{"formula": "monoclinic CdHg2ZnS3Se", "sg": "Pm", "xc": "PBEsol", "G_Hill [GPa]": 18.62, "Young's modulus (Voigt–Reuss–Hill average) [GPa]": 50.68, "maximum zone-centre phonon frequency ω_max of the modelled cell [1/cm]": 304.8, "mixing energy relative to Cd3ZnS3Se and Hg3ZnS3Se in the Pm structure [meV/atom]": 0.745, "VRH Poisson's ratio": 0.361, "v_L (polycrystal) [km/s]": 3.642}
{"formula": "rhombohedral Li2TlSbBr6", "sg": "R-3", "xc": "PET-OMat-S (machine-learned potential)", "G_Hill [GPa]": 6.31, "Young's modulus (Voigt–Reuss–Hill average) [GPa]": 16.28, "stiffness matrix element C11 [GPa]": 26.59, "stiffness matrix element C12 [GPa]": 9.20, "stiffness matrix element C13 [GPa]": 7.06, "stiffness matrix element C33 [GPa]": 18.43}
{"formula": "trigonal MgScCuP2", "sg": "P3m1", "xc": "PET-MAD-S 1.6 (machine-learned potential)", "G_Hill [GPa]": 45.40, "Young's modulus (Voigt–Reuss–Hill average) [GPa]": 111.3, "stiffness matrix element C11 [GPa]": 165.8, "stiffness matrix element C12 [GPa]": 54.27, "stiffness matrix element C13 [GPa]": 37.58, "stiffness matrix element C33 [GPa]": 73.58}
{"formula": "orthorhombic CdHgZnTe3", "sg": "Imm2", "xc": "Stillinger-Weber (force field)", "G_Hill [GPa]": 17.77, "Young's modulus (Voigt–Reuss–Hill average) [GPa]": 47.21, "VRH Poisson's ratio": 0.328, "v_L (polycrystal) [km/s]": 3.244, "speed of sound (shear waves, polycrystal) [km/s]": 1.641, "Debye temperature Θ_D from the average sound velocity [K]": 172.7}
{"formula": "monoclinic Rb4HIBr2", "sg": "P2/m", "xc": "MACE-MPA-0 (machine-learned potential)", "G_Hill [GPa]": 6.27, "Young's modulus (Voigt–Reuss–Hill average) [GPa]": 16.22, "VRH Poisson's ratio": 0.294, "v_L (polycrystal) [km/s]": 2.593, "speed of sound (shear waves, polycrystal) [km/s]": 1.400, "Debye temperature Θ_D from the average sound velocity [K]": 135.1}
{"formula": "triclinic Ti2Sn2TeS3Se4", "sg": "P1", "xc": "MACE-MPA-0 (machine-learned potential)", "G_Hill [GPa]": 7.27, "Young's modulus (Voigt–Reuss–Hill average) [GPa]": 16.85, "maximum zone-centre phonon frequency ω_max of the modelled cell [1/cm]": 354.3, "mixing energy relative to TiSnS2Se2 and TiSnTe2Se2 in the C2 structure [meV/atom]": -1.831, "VRH Poisson's ratio": 0.160, "v_L (polycrystal) [km/s]": 2.155}
{"formula": "monoclinic Zr6In3CAs2", "sg": "Cm", "xc": "MACE-MPA-0 (machine-learned potential)", "G_Hill [GPa]": 46.32, "Young's modulus (Voigt–Reuss–Hill average) [GPa]": 119.7, "maximum zone-centre phonon frequency ω_max of the modelled cell [1/cm]": 389.3, "mixing energy relative to Zr2InAs and Zr2InC in the R3m structure [meV/atom]": 42.46, "VRH Poisson's ratio": 0.292, "v_L (polycrystal) [km/s]": 4.777}
{"formula": "MgZnHgCl6", "sg": "Cm", "xc": "PET-MAD-S 1.6+D3(BJ) (machine-learned potential)", "G_Hill [GPa]": 9.01, "Young's modulus (Voigt–Reuss–Hill average) [GPa]": 24.02, "maximum zone-centre phonon frequency ω_max of the modelled cell [1/cm]": 315.0, "mixing energy relative to MgHg2Cl6 and MgZn2Cl6 in the C2/m structure [meV/atom]": 7.402, "VRH Poisson's ratio": 0.334}
{"formula": "tetragonal Rb2NaLiTe2", "sg": "P-4m2", "xc": "PBEsol", "G_Hill [GPa]": 9.42, "Young's modulus (Voigt–Reuss–Hill average) [GPa]": 24.17, "stiffness matrix element C11 [GPa]": 33.26, "stiffness matrix element C12 [GPa]": 9.15, "stiffness matrix element C13 [GPa]": 13.73}
{"formula": "In3Sc2Au2Zn", "sg": "P-4m2", "xc": "SevenNet-l3i5 (machine-learned potential)", "G_Hill [GPa]": 8.92, "Young's modulus (Voigt–Reuss–Hill average) [GPa]": 25.77, "stiffness matrix element C11 [GPa]": 92.50, "stiffness matrix element C12 [GPa]": 66.54, "stiffness matrix element C13 [GPa]": 69.44, "stiffness matrix element C33 [GPa]": 97.00}
{"formula": "monoclinic Pt10PdAu", "sg": "C2/m", "xc": "EAM (force field)", "G_Hill [GPa]": 56.61, "Young's modulus (Voigt–Reuss–Hill average) [GPa]": 158.8, "maximum zone-centre phonon frequency ω_max of the modelled cell [1/cm]": 176.5, "mixing energy relative to Pt5Pd and Pt5Au in the Cmmm structure [meV/atom]": 1.031, "VRH Poisson's ratio": 0.403, "v_L (polycrystal) [km/s]": 4.110}
{"formula": "hexagonal Ta4Ru3", "sg": "P6/mmm", "xc": "PET-OMat-S (machine-learned potential)", "G_Hill [GPa]": 70.91, "Young's modulus (Voigt–Reuss–Hill average) [GPa]": 192.1, "stiffness matrix element C11 [GPa]": 362.1, "stiffness matrix element C12 [GPa]": 186.9, "stiffness matrix element C13 [GPa]": 113.3, "stiffness matrix element C33 [GPa]": 433.1}
{"formula": "cubic Rb2CaMgF6", "sg": "Fm-3m", "xc": "LDA", "G_Hill [GPa]": 41.17, "Young's modulus (Voigt–Reuss–Hill average) [GPa]": 104.6, "stiffness matrix element C11 [GPa]": 152.3, "stiffness matrix element C12 [GPa]": 37.83, "stiffness matrix element C44 [GPa]": 32.95}
{"formula": "CaTlO6Br", "sg": "P312", "xc": "MACE-MPA-0 (machine-learned potential)", "G_Hill [GPa]": 22.57, "Young's modulus (Voigt–Reuss–Hill average) [GPa]": 59.91, "stiffness matrix element C11 [GPa]": 151.7, "stiffness matrix element C12 [GPa]": 93.26, "stiffness matrix element C13 [GPa]": 31.48, "stiffness matrix element C33 [GPa]": 43.57}
{"formula": "cubic TiMo2Ir", "sg": "F-43m", "xc": "MACE-MPA-0 (machine-learned potential)", "G_Hill [GPa]": 74.46, "Young's modulus (Voigt–Reuss–Hill average) [GPa]": 203.6, "stiffness matrix element C11 [GPa]": 350.4, "stiffness matrix element C12 [GPa]": 208.9, "stiffness matrix element C44 [GPa]": 77.05, "VRH Poisson's ratio": 0.367}
{"formula": "trigonal CsSnO6I", "sg": "P312", "xc": "PBEsol", "G_Hill [GPa]": 21.44, "Young's modulus (Voigt–Reuss–Hill average) [GPa]": 56.17, "stiffness matrix element C11 [GPa]": 135.1, "stiffness matrix element C12 [GPa]": 71.05, "stiffness matrix element C13 [GPa]": 16.93}
{"formula": "rhombohedral Cd4HgSeTe4", "sg": "R3m", "xc": "PET-OMat-S (machine-learned potential)", "G_Hill [GPa]": 13.76, "Young's modulus (Voigt–Reuss–Hill average) [GPa]": 36.54, "stiffness matrix element C11 [GPa]": 57.65, "stiffness matrix element C12 [GPa]": 25.90, "stiffness matrix element C13 [GPa]": 22.58, "stiffness matrix element C33 [GPa]": 61.42}
{"formula": "monoclinic BaYAuTe3", "sg": "P21/m", "xc": "PET-OMAD-S (machine-learned potential)", "G_Hill [GPa]": 19.58, "Young's modulus (Voigt–Reuss–Hill average) [GPa]": 49.90, "VRH Poisson's ratio": 0.275, "v_L (polycrystal) [km/s]": 3.000, "speed of sound (shear waves, polycrystal) [km/s]": 1.672, "Debye temperature Θ_D from the average sound velocity [K]": 174.8}
{"formula": "rhombohedral SbCoF6", "sg": "R-3", "xc": "PET-OMat-S (machine-learned potential)", "G_Hill [GPa]": 19.37, "Young's modulus (Voigt–Reuss–Hill average) [GPa]": 40.62, "stiffness matrix element C11 [GPa]": 38.37, "stiffness matrix element C12 [GPa]": -12.71, "stiffness matrix element C13 [GPa]": 12.79, "stiffness matrix element C33 [GPa]": 51.98}
{"formula": "monoclinic Ba2CN2BrI", "sg": "Cm", "xc": "PBEsol", "G_Hill [GPa]": 7.73, "Young's modulus (Voigt–Reuss–Hill average) [GPa]": 20.91, "VRH Poisson's ratio": 0.353, "v_L (polycrystal) [km/s]": 2.764, "speed of sound (shear waves, polycrystal) [km/s]": 1.316}
{"formula": "Zr4PtAg", "sg": "P4/mmm", "xc": "EAM (force field)", "G_Hill [GPa]": 25.01, "Young's modulus (Voigt–Reuss–Hill average) [GPa]": 70.12, "stiffness matrix element C11 [GPa]": 128.5, "stiffness matrix element C12 [GPa]": 109.3, "stiffness matrix element C13 [GPa]": 117.0, "stiffness matrix element C33 [GPa]": 126.8}
{"formula": "monoclinic Ir2Cu2Rh", "sg": "C2/m", "xc": "PET-OMat-S (machine-learned potential)", "G_Hill [GPa]": 108.0, "Young's modulus (Voigt–Reuss–Hill average) [GPa]": 279.1, "VRH Poisson's ratio": 0.292, "v_L (polycrystal) [km/s]": 4.950, "speed of sound (shear waves, polycrystal) [km/s]": 2.683, "Debye temperature Θ_D from the average sound velocity [K]": 373.4}
{"formula": "YCo2P2", "sg": "I4/mmm", "xc": "PET-OMat-S (machine-learned potential)", "G_Hill [GPa]": 96.15, "Young's modulus (Voigt–Reuss–Hill average) [GPa]": 238.1, "stiffness matrix element C11 [GPa]": 279.8, "stiffness matrix element C12 [GPa]": 77.62, "stiffness matrix element C13 [GPa]": 102.0, "stiffness matrix element C33 [GPa]": 239.9}
{"formula": "hexagonal Sc2SbBi", "sg": "P63/mmc", "xc": "SevenNet-l3i5 (machine-learned potential)", "G_Hill [GPa]": 20.06, "Young's modulus (Voigt–Reuss–Hill average) [GPa]": 53.65, "stiffness matrix element C11 [GPa]": 68.53, "stiffness matrix element C12 [GPa]": 40.57, "stiffness matrix element C13 [GPa]": 51.16, "stiffness matrix element C33 [GPa]": 79.16}